Computed values

formula  space group  system  theory  remark  result
K3TaO8  I-42m  -  PBEsol  -  elastic constant C33 44.60 GPa; elastic constant C44 11.17 GPa; Poisson's ratio (Hill average) 0.302; longitudinal speed of sound in a polycrystal 3.771 km/s; transverse speed of sound in a polycrystal 2.007 km/s; elastic Debye temperature 270.8 K
In2IClBr4  P1, No. 1  -  PET-OMat-S+D3(BJ) (machine-learned potential)  without LO-TO splitting  highest zone-center phonon 232 cm⁻¹
hafnium(IV) telluride  P63mc, No. 186  (0001)-plane biaxial strain: +1%  r2SCAN+rVV10  -  lowest optical phonon at the zone centre (negative if imaginary) 16.30 cm⁻¹
ScNi2Si2  I4/mmm  -  SevenNet-0 (machine-learned potential)  -  lowest optical phonon at the zone centre (negative if imaginary) 127.1 cm⁻¹
TiNbSi  P4/nmm, No. 129  -  HSE06  -  calculated band gap 0.00 eV
TaTiCo6  P4/mmm, No. 123  -  r2SCAN+rVV10  -  formation energy -0.09 eV per atom
WTi2TaC4  R3m, No. 160  in the WTi2VC4 lattice  HSE06  -  calculated band gap 0.00 eV
Pb2Sn2S3Se  R-3m, No. 166  uniaxial [0001] strain of -4.5%  PBEsol  -  energy relative to the unstrained cell 8.105 meV/atom; uniaxial stress, positive in tension -2.173 GPa